Calculated properties

Within r²SCAN+rVV10, LaAuI2 [C2/m] is found to have a mean atomic volume of 32.8 Å³ per atom.
Within DFT (r2SCAN), Co59 Mn20 [I4̄, tetragonal] is found to have a formation energy of -0.08 eV atom⁻¹.
Be3 Ir4 V1(011) [Pmmn, orthorhombic] was studied in DFT (r2SCAN), where its electron work function equals 4.59 eV.
Within r²SCAN+rVV10, Cu2 Ge1 Se2 Te1 [Cc, monoclinic] is found to have a net magnetic moment μ of 0.00 μB/atom.